Computed values

* ZrSnS$_4$, freestanding sheet, isotropic in-plane strain of +1%: r2SCAN conduction band minimum below the vacuum level 6.28 eV
* Zr$_2$TiS$_3$Se$_3$, freestanding sheet: PBE conduction band minimum below the vacuum level 5.31 eV